DFT results

Compound  Symmetry  Case  Theory  Remark  Binding energy Eb for Fermi level at the host's own trapped hole's level (> 0 is attractive) [eV]
polar orthorhombic hafnium(IV) oxide  Pca2_1, orthorhombic  Hf-site Mg adjacent to Hf-site Sr  HSE06  the host may rearrange around Mg_Hf–Sr_Hf(0); the host may rearrange around Mg_Hf(+1); the host may rearrange around Sr_Hf(+2)  0.73